With rev-vdW-DF2, we obtain for O adatom on Ru(0001) precovered with 3.9 CO per nm² (A = 1.02 nm²) a net Bader charge of the adsorbate of -0.86 e, a ΔΦ (after minus before adsorption) of 0.03 eV and a highest harmonic vibrational frequency of the adsorbate of 472 cm^-1.